{"compound": "Al2O3", "space_group": "R3m", "method": "revPBE", "remark": "doubtful: it includes the strain energy of another functional's geometry", "E − E(C2/m) [meV per atom]": 68.04}
{"compound": "t-HfO2", "method": "MACE-MPA-0 (machine-learned potential)", "E − E(C2/m) [meV per atom]": 0.62}